Calculated properties

Within r2SCAN, a (110)-oriented Ag2GaBTe4 surface (space group I-4) is found to have an E_surf of 0.3 J/m².
Within r2SCAN, a (10-10)-oriented Hf2BAs surface (space group P63/mmc) is found to have an E_surf of 1.7 J/m².
Within r2SCAN, a (001)-oriented Cs3LuHf2Ge3TeO16 surface (space group Cm) (remark: may be polar) is found to have an E_surf of 0.8 J/m².
a (001)-oriented magnesium hydride surface (space group Cmce) was studied in r2SCAN, where its E_surf equals 0.0 J/m².
Within r2SCAN, the (11-20) surface of HfGeBr3Cl3 (space group R3) is found to have an E_surf of 0.1 J/m².
a (110)-oriented vanadium pentoxide surface (space group Ama2) was studied in r2SCAN, where its E_surf equals 0.3 J/m².
Within r2SCAN, a (01-12)-oriented Ba2LaAs2I surface (space group P-3m1) is found to have an E_surf of 0.4 J/m².
Within r2SCAN, a (001)-oriented BaRh2SnO6 surface (space group Cmcm) (remark: may be polar) is found to have an E_surf of 1.4 J/m².